Calculated properties

MS2 predicts that the neutral H interstitial (H_i) in In2Mg7 [#162] (supercell of 27 atoms, under indium-rich conditions) (remark: doubtful: it includes the strain energy of another functional's geometry) has a defect formation enthalpy ΔHf of -0.1 eV. LDA gives chalcopyrite As2BeGe (110) (15.3 Å thick film) a VBM depth below vacuum of 5.2 eV. PET-OMat-S+D3(BJ) (machine-learned potential) predicts that AlPS4 [C2/m] (remark: without LO-TO splitting) has a maximum zone-center phonon frequency (no LO-TO splitting) of 593 cm^-1. rev-vdW-DF2 gives Cr3B4 [Immm] an average DOS within approximately ±0.4 eV of the Fermi level of 0.672 states/eV per atom.